Computed values

| compound | symmetry | method | result |
|---|---|---|---|
| WAlC2 | P3m1 | DFT (PBEsol) | θ_D from the mean sound velocity 394.1 K |
| CaZn2O3 | Immm | DFT (PBEsol) | θ_D from the mean sound velocity 467.8 K; harmonic mean of the directional hole effective masses 1.107 m_0 |
| Sr6SnGeO2 | Fm-3m | MACE-MPA-0+D3(BJ) (machine-learned potential) | θ_D from the mean sound velocity 322.3 K |
| TaSiC2 | R3m | DFT (PBEsol) | θ_D from the mean sound velocity 493.0 K |
| CaLa2SnO6 | R3 | DFT (r2SCAN) | θ_D from the mean sound velocity 405.5 K |
| SrC2N2Se2 | C2/c | DFT (PBEsol) | θ_D from the mean sound velocity 238.0 K |
| Cs4Sr4AsPBi2 | I4mm | MACE-MPA-0 (machine-learned potential) | θ_D from the mean sound velocity 126.9 K |
| BaRu2S4O2 | C2 | DFT (PBEsol) | θ_D from the mean sound velocity 229.4 K |
| YAlO3 | P21/m | DFT (LDA) | θ_D from the mean sound velocity 541.8 K |
| MgScCuZn | F-43m | DFT (PBEsol) | θ_D from the mean sound velocity 391.8 K |
| RbTlBa2Cl6 | R3 | hybrid DFT (HSE06) | θ_D from the mean sound velocity 128.4 K |
| Na2InBiCl6 | R3 | DFT (PBEsol) | θ_D from the mean sound velocity 142.3 K |
| BaIrGe2 | R-3m | hybrid DFT (HSE06) | θ_D from the mean sound velocity 234.4 K |
| Al8CoPtNi2 | C2/m | PET-OMat-S (machine-learned potential) | θ_D from the mean sound velocity 226.2 K |
| MgY2Cu | P4/mmm | hybrid DFT (HSE06) | θ_D from the mean sound velocity 292.7 K |
| Ga4N3P | Cm | DFT (PBEsol) | θ_D from the mean sound velocity 528.5 K |
| ZnHg2Te3 | I212121 | Stillinger-Weber (force field) | θ_D from the mean sound velocity 131.4 K |
| LuTe | P-6m2 | DFT (r2SCAN) | θ_D from the mean sound velocity 236.6 K |
| YScSe2 | P4/mmm | hybrid DFT (HSE06) | θ_D from the mean sound velocity 300.4 K |
| In5NP4 | Imm2 | PET-MAD-S 1.6 (machine-learned potential) | θ_D from the mean sound velocity 303.2 K |
| CsRbNa2S2 | P4mm | SG4 | θ_D from the mean sound velocity 206.2 K |
| ZnPbSn2S2Se2 | P2/m | PET-OMAD-S (machine-learned potential) | θ_D from the mean sound velocity 209.8 K |
| MgZnGeSe4 | I-4 | DFT (r2SCAN) | θ_D from the mean sound velocity 247.9 K |
| RbScO2 | I-42d | DFT (PBEsol) | θ_D from the mean sound velocity 282.7 K |